Q: What does r²SCAN+rVV10 give for antiparallel bilayer SnSe2 with eclipsed interfacial anions (AbC CbA stacking) (stacking notation starts at the bottom, capitals mark anions) (remark: not checked against measurements)?
A: The energy relative to AbC AcB stacking is 87.31 meV per unit cell and the interlayer spacing between the facing atomic planes is 3.906 Å.

Task: estimate the transition-state theory on r²SCAN+rVV10 result for the reaction Hf(NEtMe)4 → Hf(NEtMe)3* + NEtMe* (Hf(NEtMe)4 = tetrakis(ethylmethylamido)hafnium) at a full inhibitor layer of 3-hexyne (bound by hexyne → C6H9* + ½ H2; 3.4 per nm²) on bare W(110) (1.48 nm² cell, gas at 10 Pa) (remark: not checked against measurements; from a constrained structure, not a true saddle; the final products' energy is unknown; with estimated vibrations).
Answer: log10 of the net rate per site in s⁻¹, ignoring competing reactions (150 °C) -65.3, log10 of the net rate per site in s⁻¹, ignoring competing reactions (250 °C) -54.2 and log10 of the net rate per site in s⁻¹, ignoring competing reactions (350 °C) -46.6

Q: What does RPBE//rev-vdW-DF2 give for CH2CHCHCH2O(ads) → CH2CHCHCHO(ads) + H(ads) on the Ir(211) surface (remark: not checked against measurements)?
A: The reaction energy (each species adsorbed separately) is -0.59 eV.

Q: What does LAK with a full core hole on r²SCAN geometries give for an O atom (neighbours Zn at 1.97 Å (which has 4 O), Zn at 2.00 Å (4 O), Zn at 2.02 Å (5 O), In at 2.11 Å (6 O)) in In-Zn-O in the amorphous phase (In:Zn at. ratio 1:3) (defect-free, melt-quenched sample 1, broadened by 1 eV, energy scale aligned to the experimental peak of ZnO) (remark: such values missed their lab check; a learned potential made the glass)?
A: The onset of the O K-edge absorption (where the cross-section reaches 0.25 Mb) is 531.92 eV, the centroid of the O K-edge absorption (over 528 to 548 eV) is 538.57 eV, the peak energy of the O K-edge absorption (1st of 3 peaks) is 534.2 eV, the peak energy of the O K-edge absorption (2nd of 3 peaks) is 538.1 eV and the peak energy of the O K-edge absorption (3rd of 3 peaks) is 544.2 eV.

Q: What does ωB97M-V/SMD//B3LYP-D4 with 12 explicit outer waters give for [HfF5(OH)]²⁻(aq) + HF(aq) ⇌ [HfF6]²⁻(aq) + H2O (remark: not checked against measurements, and ωB97M-V/SMD's mean absolute error on binding constants is 1.8 log units)?
A: The log10 of the equilibrium constant at 25 °C is 6.8 and the standard Gibbs energy of reaction at 25 °C is -39.0 kJ/mol.

Q: What does RPBE//rev-vdW-DF2 give for Rh(CH2CHCH)(CO)2(ads) → Rh(CO)2(ads) + CH2CHCH(ads) on Rh(211) (remark: this method puts whole depositions too far uphill)?
A: The reaction energy (each species adsorbed separately) is 0.04 eV.

Task: estimate the rev-vdW-DF2 result for BCl on Ni(111).
Answer: shortest bond from adsorbate B to surface Ni 1.97 Å and B-Cl bond length within the adsorbate 1.73 Å

Task: estimate the rev-vdW-DF2//r²SCAN+rVV10 result for the reaction SiCl2(g) + H* → SiHCl2* (insertion in a surface bond) at a surface Ge atom next to Ge on H-terminated Si(001)-(2×1) (A = 2.36 nm² per surface cell) (remark: not checked against measurements).
Answer: activation barrier (from the adsorbed state) 0.64 eV, transition-state energy (relative to the separated reactants) 0.06 eV, reverse barrier 1.94 eV and overall barrier (largest rise from any state to a later one) 0.64 eV

Q: What does DFT-r2SCAN give for cation–anion codoped Pca2₁ ZrO2 (Gd on 12.5% of cation sites, F on 6.25% of anion sites) (stress-free, Zr28Gd4O60F4 SQS supercell, one configuration) (remark: not checked against measurements)?
A: The Hill bulk modulus is 196 GPa and the Hill shear modulus is 95 GPa.

Q: What does r²SCAN+rVV10 give for the reaction O-H* + Si(nPr)Cl3 → O-Si(nPr)Cl2* + HCl (first ligand exchange) on hydroxylated α-Al2O3(0001) with 15.3 bridging OH/nm² (A = 1.37 nm² per surface cell)?
A: The zero-point correction to the activation barrier (from the adsorbed state) is -0.01 eV, the zero-point correction to the transition-state energy (relative to the separated reactants) is -0.01 eV, the zero-point correction to the adsorption energy before reaction is 0.01 eV and the zero-point correction to the reaction energy (from the separated reactants to the separated products) is -0.14 eV.

Task: estimate the LAK with a full core hole on r²SCAN geometries result for an O atom (neighbours In at 2.05 Å (which has 4 O), In at 2.05 Å (5 O), In at 2.07 Å (5 O)) in amorphous In-Ga-Zn oxide (In:Ga:Zn = 10:1:1) (defect-free, quenched sample 3, 1 eV broadening, energy scale calibrated to ZnO's measured peak) (remark: not checked against measurements; a learned potential made the glass).
Answer: peak cross-section of the O K-edge absorption (1st of 3 peaks) 0.76 Mb, peak cross-section of the O K-edge absorption (2nd of 3 peaks) 0.78 Mb and peak cross-section of the O K-edge absorption (3rd of 3 peaks) 0.76 Mb

Q: What does DFT-PBEsol give for Sr,W-codoped polar orthorhombic ZrO2 (Pca2₁) with 3.12% Sr and 3.12% W on the cation sites (unstressed, one Zr30SrWO64 special quasi-random structure, single-domain, long axis labelled 1, positive 3 along the polarization relative to the fluorite parent phase) (remark: not checked against measurements)?
A: The elastic constant C11 is 326 GPa, the elastic constant C22 is 358 GPa, the elastic constant C33 is 343 GPa, the elastic constant C23 is 121 GPa, the elastic constant C13 is 100 GPa and the elastic constant C12 is 131 GPa.

Task: estimate the scalar-relativistic Hartree-Fock result for the Ca + Zn system (two neutral atoms in free space) (lowest-energy electronic solution found, vs. two non-interacting atoms) (remark: not checked against measurements).
Answer: interaction energy (1.8 Å apart) 7.366 eV, interaction energy (2 Å apart) 4.541 eV, interaction energy (2.2 Å apart) 2.845 eV, interaction energy (2.4 Å apart) 1.849 eV, interaction energy (2.6 Å apart) 1.303 eV and interaction energy (2.8 Å apart) 0.828 eV

Task: estimate the RPBE result for interstitial F at the Σ5 (310)[001] symmetric tilt grain boundary in fluorite NiSi2 (0.92 nm² per solute atom) (remark: not checked against measurements; the fracture surfaces are metastable; the cut leaves faces that lie above the crystal's plain ones).
Answer: Rice-Wang change in the work of separation per solute atom (negative if embrittling) (solute at its most stable site on either fracture surface) -1.58 eV

Task: estimate the DFT-PBEsol result for randomly placed Si atoms on Ti sites in TiSi2 (space group Fddd) (11.9 per 100 lattice sites, or 36% of the Ti sites) (remark: the lattice partly rebuilt itself on relaxing; a cell changed shape, which a film might not allow; not fully relaxed).
Answer: density 3.75 g/cm³ and volume change from the perfect crystal with as many sites (uncertain by 0.5 points or more) 3.9 %

Task: estimate the RPBE//rev-vdW-DF2 result for the CH2CC_ad → CH2C_ad + C_ad step on the Ru/Si-terminated RuSi(110) slab (CsCl-type lattice).
Answer: activation barrier from the adsorbed reactant 1.86 eV

Q: What does transition-state theory on ωB97M-V//r²SCAN+rVV10 give for the reaction O-H* + Si(nPr)Cl3 → O-Si(nPr)Cl2* + HCl (first ligand exchange) on hydroxylated (-111) surface of monoclinic HfO2, bearing 2.3 terminal and 2.3 bridging OH groups per square nanometre (A = 1.31 nm² per surface cell) (remark: r2SCAN+rVV10 missed its lab check on barriers; a lower path may exist)?
A: The log10 of the rate constant of crossing the barrier in s⁻¹ (from the start of the path, 100 °C) is 5.3, the log10 of the rate constant of crossing the barrier in s⁻¹ (from the start of the path, 200 °C) is 6.7, the log10 of the rate constant of crossing the barrier in s⁻¹ (from the start of the path, 300 °C) is 7.7 and the log10 of the rate constant of crossing the barrier in s⁻¹ (from the start of the path, 400 °C) is 8.3.

Task: estimate the LAK on r²SCAN geometries result for an O atom (bonded to 1 In, 1 Ga and 1 Zn; 2.78 Å from the defect) at an O vacancy holding one H (charge +1; as H on metal; the missing O was bonded to 1 Ga and 2 Zn; nearest metals Ga at 1.6 Å, Zn at 2.0 Å, Zn at 2.1 Å, Zn at 3.4 Å and Ga at 3.6 Å) in low-density non-crystalline InGaZnO4 (mass density 5.24 g/cm³) (remark: such values missed their lab check; a learned potential made the glass).
Answer: quadrupole coupling C_Q of ¹⁷O 4.92 MHz

Task: estimate the HSE06-D3(BJ) on r²SCAN+rVV10 geometries result for an anti-aligned ZrSe2 bilayer in the AbC AcB registry (anion sites in capitals, lowest plane first, at a biaxial strain of -4%) (remark: not checked against measurements).
Answer: electrostatic potential step (vacuum above minus below) 81.2 mV

Task: estimate the DFT-HSE06 result for wurtzite GaN doped with 33.3% Dy on the cation sites (zero stress, one Ga32Dy16N48 special quasirandom structure (SQS), single-domain) (remark: not checked against measurements).
Answer: elastic constant C11 239 GPa, elastic constant C12 123 GPa, elastic constant C13 115 GPa, elastic constant C33 221 GPa and elastic constant C44 65 GPa

Task: estimate the B3LYP-D4/C-PCM result for the first transition state for H3PO4-assisted hydrolysis of the Si–N bond in Si(OH)3-N(CH3)2 (SiCN cluster model) in aqueous solution (3 further explicit waters, etchant at 1 mol/L, associative path; at this point: Si-O forms).
Answer: Si-N distance (bond to the leaving group) 1.892 Å, magnitude of the imaginary frequency 154 cm-1, Si-O distance (forming bond) 2.297 Å and angle between the forming bond and the bond to the leaving group 177 degrees

Q: What does binary-encounter-Bethe (BEB) theory on Hartree-Fock orbitals with an ωB97M-V threshold give for gaseous GaH3(OH2) (name: aquatrihydridogallium) (remark: not checked against measurements)?
A: The total electron-impact ionization cross section at 12 eV is 0.508 Å², the total electron-impact ionization cross section at 15 eV is 1.41 Å², the total electron-impact ionization cross section at 20 eV is 2.84 Å², the total electron-impact ionization cross section at 30 eV is 4.82 Å², the total electron-impact ionization cross section at 50 eV is 6.40 Å² and the total electron-impact ionization cross section at 70 eV is 6.74 Å².

Q: What does r²SCAN+rVV10 give for the reaction C4H12NSi* + H2 → C4H13NSi + H* at a full inhibitor layer of bis(dimethylamino)dimethylsilane (bound by SiMe2(NMe2)2 + H* → SiC4H12N* + C2H7N; 2.0 per nm²) on β-Si3N4(0001) surface with OH and NH densities of 6.0 and 6.0 nm⁻², respectively (A = 1.50 nm² per cell) (remark: the slab has a lower form)?
A: The length of the new H-O bond in the product is 0.97 Å.

Q: What does transition-state theory with Eckart tunneling on PBE0-D3(BJ)//ωB97X-D3(BJ) give for the gas-phase reaction WCl5 + SiH(OSiH3)3 → WHCl4 + SiCl(OSiH3)3 (second reactant: a molecular model of a hydride; surface modeled: silica) (remark: not checked against measurements; strong spin-orbit coupling is left out)?
A: The log10 of the rate constant in cm³ molecule⁻¹ s⁻¹ (100 °C, high-pressure limit) is -21.1, the log10 of the rate constant in cm³ molecule⁻¹ s⁻¹ (200 °C, high-pressure limit) is -20.0, the log10 of the rate constant in cm³ molecule⁻¹ s⁻¹ (300 °C, high-pressure limit) is -19.2 and the log10 of the rate constant in cm³ molecule⁻¹ s⁻¹ (400 °C, high-pressure limit) is -18.7.